Pb4Cd2Se3STe2 (Cm) by DFT-PBEsol (remark: doubtful: the gap is so narrow that the bands may be inverted) => effective mass of electrons 0.21 m_0